First-principles data

Compound; System; Functional; Result
third transition state for neutral hydrolysis of the Si-O bond of Si(OH)2F-OSi(OH)3, a cluster model of SiO2, in pure water; "2 further explicit waters, in pure water, associative path; at this point: H transfer"; ωB97M-V/SMD//B3LYP-D4; "Si-O Wiberg bond order (bond to the leaving group) 0.42; intrinsic atomic orbital charge on the central Si 1.92 e; intrinsic atomic orbital charge on the leaving O -0.93 e"
SiO2 model cluster SiF3-OSiH3 at the second transition state of its silicon–oxygen bond scission by HF in aqueous medium; "2 further explicit waters, etchant at 1 mol/L, associative path; at this point: Si-O forms and H transfer"; ωB97M-V/SMD//B3LYP-D4; "Si-O Wiberg bond order (bond to the leaving group) 0.55; intrinsic atomic orbital charge on the central Si 2.02 e; intrinsic atomic orbital charge on the leaving O -0.97 e; Si-O Wiberg bond order (forming bond) 0.14"
third transition state in the aqueous cleavage of the Si-O bond of Si-OH at a corner of the cage Si4O6, whose other corners bear H (a cluster model of SiO2) by HF2⁻; "3 further explicit waters, etchant at 1 mol/L, associative path; at this point: Si-O breaks"; ωB97M-V/SMD//B3LYP-D4; "Si-O Wiberg bond order (bond to the leaving group) 0.07; intrinsic atomic orbital charge on the central Si 1.94 e; intrinsic atomic orbital charge on the leaving O -0.75 e"
the third transition state in the aqueous cleavage of the Si-O bond of Si(OH)F2-OH by H2F3⁻; "3 further explicit waters, etchant at 1 mol/L, associative path; at this point: Si-O breaks"; ωB97M-V/SMD//B3LYP-D4; "Si-O Wiberg bond order (bond to the leaving group) 0.05; intrinsic atomic orbital charge on the central Si 2.11 e; intrinsic atomic orbital charge on the leaving O -0.84 e"
Si(OH)2F-OSiH3 cluster model of SiO2 in the second intermediate state of silicon–oxygen bond scission by HF2⁻ in water; "2 further explicit waters, etchant at 1 mol/L, associative path; at this point: adduct"; ωB97M-V/SMD//B3LYP-D4; "Si-O Wiberg bond order (bond to the leaving group) 0.35; intrinsic atomic orbital charge on the central Si 1.96 e; intrinsic atomic orbital charge on the leaving O -0.88 e"
second transition state in the aqueous cleavage of the Si-O bond of Si-OH at a bridgehead of the cage Si(OSiH2O)3SiH (a cluster model of SiO2) by OH⁻; "3 further explicit waters, etchant at 1 mol/L, associative path; at this point: Si-O breaks"; ωB97M-V/SMD//B3LYP-D4; "Si-O Wiberg bond order (bond to the leaving group) 0.16; intrinsic atomic orbital charge on the central Si 1.90 e; intrinsic atomic orbital charge on the leaving O -0.90 e"
the first intermediate in the aqueous cleavage of the Si-O bond of Si(NH2)(OH)2-OSiH3 (a cluster model of silicon oxynitride) by HF with HCl; "3 further explicit waters, etchant at 1 mol/L, its parts already together, associative path; at this point: adduct"; ωB97M-V/SMD//B3LYP-D4; "Si-O Wiberg bond order (bond to the leaving group) 0.69; intrinsic atomic orbital charge on the central Si 1.91 e; intrinsic atomic orbital charge on the leaving O -1.03 e; Si-F Wiberg bond order (new bond) 0.51"
third transition state in the aqueous cleavage of the Si-N bond of Si(NH2)2(OH)-NHSiH3 (a cluster model of silicon nitride) by HF with acetic acid; "3 further explicit waters, etchant at 1 mol/L, its parts already together, associative path; at this point: Si-O forms"; ωB97M-V/SMD//B3LYP-D4; Si-O Wiberg bond order (forming bond) 0.11
first intermediate in the aqueous cleavage of the Si-O bond of SiF3-OGa(OH)2(H2O) (a cluster model of a silicate of Ga) by HF with H3O⁺; "3 further explicit waters, etchant at 1 mol/L, its parts already together, associative path; at this point: adduct"; ωB97M-V/SMD//B3LYP-D4; "Si-O Wiberg bond order (bond to the leaving group) 0.80; intrinsic atomic orbital charge on the central Si 2.02 e; intrinsic atomic orbital charge on the leaving O -1.03 e"
the third transition state in the aqueous cleavage of the Si-O bond of Si(OH)F2-OSiH3 (a cluster model of SiO2) by water; "6 further explicit waters, in pure water, associative path; at this point: Si-O breaks and H transfer"; ωB97M-V/SMD//B3LYP-D4; "Si-O Wiberg bond order (bond to the leaving group) 0.24; intrinsic atomic orbital charge on the central Si 2.00 e; intrinsic atomic orbital charge on the leaving O -0.88 e"
third transition state for neutral hydrolysis of the Si-O bond of Si(OSiH3)(OH)2-OH, a cluster model of SiO2, in pure water; "3 further explicit waters, in pure water, associative path; at this point: 2 H transfers"; ωB97M-V/SMD//B3LYP-D4; "Si-O Wiberg bond order (bond to the leaving group) 0.52; intrinsic atomic orbital charge on the central Si 1.86 e; intrinsic atomic orbital charge on the leaving O -0.87 e"
second intermediate in the aqueous cleavage of the Si-O bond of SiF3-OSi(OH)3 (a cluster model of SiO2) by water (helped by F⁻); "3 further explicit waters, etchant at 1 mol/L, associative path; at this point: adduct"; ωB97M-V/SMD//B3LYP-D4; "Si-O Wiberg bond order (bond to the leaving group) 0.59; intrinsic atomic orbital charge on the central Si 1.94 e; intrinsic atomic orbital charge on the leaving O -1.05 e"